Ru2Sn (Pnma); DFT-r2SCAN; E_f: 0.2 eV/atom
Ba4Al2Te2S5 (P4/mbm, #127); DFT-r2SCAN; E_f: -1.9 eV/atom
Ge3Te4 (R-3m, #166); r2SCAN+rVV10; E_f: 0.0 eV/atom
CaBe7Sn8Sb16 (I-4, #82); HSEsol; E_f: 0.0 eV/atom
CaPtIn (Pnma, #62); r2SCAN+rVV10; E_f: -0.9 eV/atom
Ta4Tc (I4/m, #87); DFT-r2SCAN; E_f: -0.3 eV/atom
Zr6CoBi2 (P-62m, #189); DFT-r2SCAN; E_f: -0.4 eV/atom
Ti2IrGa3 (P63/mmc); DFT-r2SCAN; E_f: -0.6 eV/atom